Interstitial H next to interstitial H in MgO (Fm-3m) (charge +1, spin 1/2, about D2h symmetry, nucleus: Mg with 6 O at 2.06 to 2.14 Å and 1 H at 2.31 Å, 2.14 Å from the atom with the most spin, mean of 4 alike) was studied in DFT-HSE06 (remark: this charge is never the stable one; the isotropic part lacks core polarization), where its magnesium-25 hyperfine interaction along the principal axis of weakest coupling equals 0.68 MHz, its ²⁵Mg HFC principal component A_ii (middle in magnitude) equals 1.08 MHz and its magnesium-25 hyperfine interaction along the principal axis of strongest coupling equals 1.18 MHz.